DFT results

AsCl5Fr2 [No. 107]
functional: r2SCAN
hole mass (harmonic mean over directions): 2.878 m_e

SSe3Sr6Te2 [No. 12]
functional: PBEsol
hole mass (harmonic mean over directions): 0.394 m_e
shear modulus (Hill average): 26.78 GPa
Young's modulus (Hill average): 66.32 GPa
highest zone-centre vibration of the computed cell: 182.9 cm⁻¹
Poisson's ratio (Hill average): 0.238
longitudinal speed of sound in a polycrystal: 4.097 km/s

magnesium titanate (MgTiO3) [No. 36]
functional: PBEsol
hole mass (harmonic mean over directions): 1.637 m_e
shear modulus (Hill average): 98.96 GPa
Young's modulus (Hill average): 247.5 GPa
Poisson's ratio (Hill average): 0.251
longitudinal speed of sound in a polycrystal: 8.748 km/s
observed: MgTiO3 (ilmenite structure, R-3): longitudinal speed of sound = 8.38 km/s (polycrystal)

Nb2S5 [C2/c]
functional: vdW-DF2
hole mass (harmonic mean over directions): 0.574 m_e

CdSe2TeZn2 [No. 156]
functional: r2SCAN
hole mass (harmonic mean over directions): 0.222 m_e

CdIn2O6Si [No. 148]
functional: AM05
hole mass (harmonic mean over directions): 1.696 m_e

NaZnCdGaO4 [I-4]
functional: r2SCAN
hole mass (harmonic mean over directions): 0.703 m_e
highest zone-centre vibration of the computed cell: 651.2 cm⁻¹
energy of mixing from NaCd2GaO4 and NaZn2GaO4 in the I-42m structure: -7.396 meV/atom

Li3PSe4 [P-43m]
functional: LAK
hole mass (harmonic mean over directions): 1.774 m_e

Ba2LaAgF8 [I4/mmm]
functional: r2SCAN
remark: doubtful
hole mass (harmonic mean over directions): 9.020 m_e

Al3AsSb2 [Imm2]
functional: LMBJ
hole mass (harmonic mean over directions): 0.256 m_e

SnHfSi2O8 [Cmmm]
functional: r²SCAN+rVV10
hole mass (harmonic mean over directions): 1.541 m_e

BeCdSe4Zn2 [No. 8]
functional: PBEsol
hole mass (harmonic mean over directions): 0.279 m_e
shear modulus (Hill average): 27.25 GPa
Young's modulus (Hill average): 71.46 GPa
Poisson's ratio (Hill average): 0.311
longitudinal speed of sound in a polycrystal: 4.327 km/s